Al2NP [P3m1] by PET-MAD-S 1.6 (machine-learned potential) → volume 14.9 Å³ per atom
HfSnS4 [I41/a] by DFT (PBE) → E_f -0.82 eV/atom
LaCrO3 [Pnma], on the lattice of YCrO3 by AM05 → magnetic moment 0.60 μB per atom
MoSTe, 2D sheet, +2% biaxial strain in its plane by PET-OMat-S (machine-learned potential) (remark: without LO-TO splitting) → highest optical phonon frequency at Γ 401 cm^-1